Calculated properties

Calculations on the (010) facet of mercury zinc sulfide Hg₂ZnS₃ [Cc] with r2SCAN+rVV10 yield a surface energy γ of 0.5 J m-2.